Simulation summary

- GaGeF$_5$ [Immm]: DFT-r2SCAN gap slope with pressure -54.4 meV/GPa, calculated gap slope with log volume 4.58 eV, calculated least direct gap slope with log volume 1.71 eV, hydrostatic bulk modulus 84.3 GPa
- BaAg$_2$Se$_2$ [I4/mmm]: r2SCAN+rVV10 gap slope with pressure 36.3 meV/GPa, calculated gap slope with log volume -2.05 eV, calculated least direct gap slope with log volume -2.54 eV, hydrostatic bulk modulus 56.5 GPa
- ZrNBr [R-3m]: r2SCAN+rVV10 gap slope with pressure -38.7 meV/GPa, calculated gap slope with log volume 1.58 eV, calculated least direct gap slope with log volume -0.46 eV, hydrostatic bulk modulus 40.8 GPa
- Cs$_2$KFe(CN)$_6$ [P2$_1$/c]: DFT-r2SCAN gap slope with pressure -33.4 meV/GPa, calculated gap slope with log volume 0.55 eV, calculated least direct gap slope with log volume 0.55 eV, log moment slope with log volume 0.00, hydrostatic bulk modulus 16.6 GPa